Simulation summary

rVV10 gives Tl4SSe (space group C2/m) a bulk modulus B0 of 23 GPa.
MACE-MPA-0+D3(BJ) (machine-learned potential) gives In5GaAsP3Sb2 (space group P1) a bulk modulus B0 of 59 GPa.
GGA-PBEsol predicts that In3AlAs3Sb (space group R3m) has a bulk modulus B0 of 54 GPa.
GGA-PBEsol gives NbPdSi (space group P63/mmc) a bulk modulus B0 of 206 GPa.
Stillinger-Weber (force field) predicts that Hg6SSeTe4 (space group P3m1) has a bulk modulus B0 of 47 GPa.
GGA-PBEsol predicts that Sc3RuAg2 (space group P4/mmm) has a bulk modulus B0 of 107 GPa.
HSE06 hybrid DFT predicts that CaIrCoSi2 (space group I-4m2) has a bulk modulus B0 of 136 GPa.
GGA-PBEsol predicts that CsKPdCl4 (space group Pmmm) has a bulk modulus B0 of 13 GPa.
PET-OMat-S (machine-learned potential) gives Ti4AuSiN2 (space group P-6m2) a bulk modulus B0 of 170 GPa.
HISS predicts that FrLuTe2 (space group P63/mmc) has a bulk modulus B0 of 31 GPa.
GGA-PBEsol predicts that ZnV4GaC2 (space group P-6m2) has a bulk modulus B0 of 182 GPa.
GGA-PBEsol predicts that In6P3Sb2As (space group C2/m) has a bulk modulus B0 of 70 GPa.
HSE06+D3(BJ) predicts that Hf2H4Se3S (space group Cm) has a bulk modulus B0 of 20 GPa.
PET-MAD-S 1.6 (machine-learned potential) gives RbHgBiF6 (space group P312) a bulk modulus B0 of 24 GPa.
GGA-PBEsol gives Mo3AsP2 (space group P-62c) a bulk modulus B0 of 225 GPa.
HSE06 hybrid DFT gives MnCoPtNi (space group Pmmm) a bulk modulus B0 of 148 GPa.
GGA-PBEsol gives W2Ti2CuAl3 (space group P4mm) a bulk modulus B0 of 160 GPa.
MACE-MPA-0 (machine-learned potential) predicts that BaSrNb4O12 (space group P2/m) has a bulk modulus B0 of 112 GPa.
GGA-PBEsol predicts that ZrSi4C2Ge3 (space group Imm2) has a bulk modulus B0 of 113 GPa.
GGA-PBEsol predicts that CaTa2O6 (space group C2/m) has a bulk modulus B0 of 104 GPa.
GGA-PBEsol predicts that Ti3HfCN3 (space group P4mm) has a bulk modulus B0 of 274 GPa.
PET-OMAD-S (machine-learned potential) gives Heusler YCu2In a bulk modulus B0 of 90 GPa.
GGA-PBEsol predicts that SrCaAuSb (space group F-43m) has a bulk modulus B0 of 47 GPa.
PET-OMAD-S (machine-learned potential) gives LuCuSe2 (space group C2/m) a bulk modulus B0 of 52 GPa.